GaNbS2Se2 (space group Pm), sheet, number of layers: 1 by HSE03 (remark: doubtful) => ionization potential (IP) 5.75 eV
ZrNBr (space group Pmmn), sheet, 3 layers by HSE06@PBE => ionization potential (IP) 7.04 eV